{"compound": "arsenic-doped silicon cluster model SiF3–AsH2 undergoing Si–As bond cleavage by OH⁻ (aq)", "system": "with 3 extra explicit water molecules and 1 M etchant, via an associative route", "method": "PBE0-D3(BJ)/SMD//B3LYP-D4", "remark": "this method missed its lab check; the change with temperature is unreliable", "common logarithm of the transition-state theory (TST) rate per bond per second in 1 molar etchant at 80 °C": 5.3}